Crystal	Case	Functional	Remark	Molecular ΔE_ads (negative for binding) [eV]
amorphous HfO2 with 6.7 OH per nm²	tetrakis(dimethylamido)hafnium adsorbed on a full inhibitor layer of pivalic acid (bound by tBuCOOH + OH* → C5H9O2* + H2O; 3.3 per nm²), 1.19 nm² cell	optB88-vdW//r2SCAN+rVV10	not checked against measurements; one patch of a glass that a learned potential made	-0.87